DFT results

- ordered Ta0.5Nb0.5WSe3S in Pm: r²SCAN+rVV10 (remark: doubtful: it includes the strain energy of another functional's geometry) E_mix (ref. TaNbW2Se8 and TaNbW2S8, both Pmm2) 0.939 meV/atom